With r²SCAN, we obtain for Ti2CuAl4 (R-3m) a ΔHf of -0.13 eV atom⁻¹. With GGA-PBEsol, we obtain for LaGaSe2 (Cm) a unit-cell edge length a of 8.230 angstrom, a cell parameter along the b axis of 8.535 angstrom, a c-axis length of 5.826 angstrom, a ρ_calc of 6.361 g cm⁻³, a mean nearest-neighbour (NN) spacing of 2.672 angstrom and a conventional unit cell angle β of 110.7 degrees. Calculations on Y2Co4In3 (P-3m1) with GGA-PBEsol yield a total magnetic moment per atom of 0.34 μ_B/atom. Calculations on Ca2Se3 (P-1) (on the lattice of Ba2Se3) with DFT-LDA yield a theoretical electronic band gap of 0.73 eV. Calculations on Ca2Ga2O5 (Ima2) (+2% biaxial strain in the (001) plane, other dimensions held) with HSEsol yield a theoretical electronic band gap of 3.47 eV. With HSE, we obtain for Cs2CuIrI6 (Fm-3m) a theoretical min. direct gap of 0.787 eV. Calculations on BaCuTiH6 (F-43m) with PET-OMat-S (machine-learned potential) yield an average volume per atom of 12.7 Å³ per atom. Calculations on Hf3Si3N8 (C2) (-0.5% biaxial strain in the (001) plane) with PET-OMAD-S+D3(BJ) (machine-learned potential) yield an average volume per atom of 11.2 Å³ per atom. Calculations on HfZr4N5 (I4/mmm) (-1.2% biaxial strain in the (001) plane) with PET-MAD-S 1.6 (machine-learned potential) yield an average volume per atom of 11.8 Å³ per atom. Calculations on HgZn5S4Te2 (R3) with GGA-PBEsol yield an electron effective mass of 0.11 m_0. Calculations on Ag3PTe4 (P-43m) with r²SCAN yield an average volume per atom of 30.6 Å³ per atom. With GGA-PBEsol, we obtain for Pt4NiHg (P4/mmm) a compression modulus of 233 GPa. Calculations on Pt4Au3Sn (I4/mmm) with MACE-MPA-0 (machine-learned potential) yield an average volume per atom of 17.0 Å³ per atom. With r²SCAN, we obtain for FeCr2S4 (Fd-3m) a theoretical electronic band gap of 0.00 eV. With r²SCAN, we obtain for ScMn2Zn4 (I4/mmm) (remark: not the ground state) a ΔHf of -0.22 eV atom⁻¹. Calculations on Pb2SnCdTe4 (R-3m) with r²SCAN yield a hole effective mass (harmonic mean over directions) of 0.243 m_0.